Computed values

Calculations on Cl-for-O substitution in the W(110)/a-HfO<sub>2</sub>/W(110) stack (excess O: 6.2 nm⁻²) (1.6 Å from the terminating plane of the electrode at interface 1, local bonding 1 Hf + 2 W, density per area 8.8×10¹³ cm⁻²) with LAK (remark: one site in one model; includes a wider rearrangement of the stack; not checked against measurements) yield a formation energy at the electrode's Fermi level (against Cl2 molecules and O2 molecules) of 5.17 eV. Calculations on interstitial F in a stack of amorphous SiO2 between Ru(0001) electrodes with 1.1 more O per nm² (3.5 Å inside the electrode from interface 2, 10.5×10¹³ per cm²) with LAK (remark: one site in one model; not checked against measurements) yield a formation energy at the electrode's Fermi level (against F2 molecules) of 2.14 eV. With r2SCAN, we obtain for interstitial H in a stack of amorphous SiO2 between Mo(110) electrodes with 1.8 more O per nm² (1.0 Å from the electrode's outer plane at interface 1, 8.9×10¹³ per cm²) (remark: one site in one model; not checked against measurements) a formation energy at the electrode's Fermi level (against H2 molecules) of -0.72 eV. Calculations on La on Al's site in a stack of amorphous Al2O3 between TaN(001) electrodes with 4.8 more O per nm² (2.6 Å from the electrode's outer plane at interface 1, at a site bonded to 4 O, 8.0×10¹³ per cm²) with HSE06 (remark: one site in one model; includes a wider rearrangement of the stack; a hybrid's energy for a metal is a doubtful reference; not checked against measurements) yield a formation energy at the electrode's Fermi level (against double hcp La and fcc Al) of -1.02 eV.